Simulation summary

* SnPdCoTi (F-43m, No. 216): r²SCAN N(EF) with SOC 0.50 per eV per atom
* Cr5Fe (Cmmm): r²SCAN ε2 at 3 eV excluding the intraband (Drude) term 27, ε2 at 5 eV excluding the intraband (Drude) term 11
* SrBaH2F6 (C2/c, No. 15): r²SCAN mean atoms-in-molecules (AIM) charge on Ba 1.73 e, mean atoms-in-molecules (AIM) charge on Sr 1.75 e, mean atoms-in-molecules (AIM) charge on H 0.73 e, mean atoms-in-molecules (AIM) charge on F -0.83 e
* Pb2Pd (I4/mcm, No. 140): r²SCAN mean Pd Bader volume 19.5 Å^3, mean Pb Bader volume 25.7 Å^3
* Fe4NiPt (Pmmm): r²SCAN bare plasma frequency ωpl 6.07 eV, √⟨v_F²⟩ 5.57 ×10⁵ m/s, bulk resistivity × electron mean free path 10.1 ×10⁻¹⁶ Ω m², smallest principal plasma frequency 5.67 eV, ħω_p (max) 6.37 eV, ρλ product along the best axis 8.34 ×10⁻¹⁶ Ω m²
* NpLaSrO6 (P-31c, No. 163): r²SCAN E_above_hull 129 meV/atom, E_coh 6.12 eV/atom, mass per unit volume 6.32 g/cc, heat of formation with spin-orbit effects included -3.156 eV/atom
* Zn2Ni2La (I4/mmm, No. 139): r²SCAN ε2 at 0.5 eV excluding the intraband (Drude) term 81, ε2 at 0.75 eV excluding the intraband (Drude) term 57, ε2 at 1 eV excluding the intraband (Drude) term 28, ε2 at 1.25 eV excluding the intraband (Drude) term 23, ε2 at 1.5 eV excluding the intraband (Drude) term 24, ε2 at 2 eV excluding the intraband (Drude) term 21
* CsH2BrF8 (C2/m, No. 12): r²SCAN mean Cs Bader volume 37.0 Å^3, mean H Bader volume 1.1 Å^3, mean Br Bader volume 9.1 Å^3, mean F Bader volume 16.6 Å^3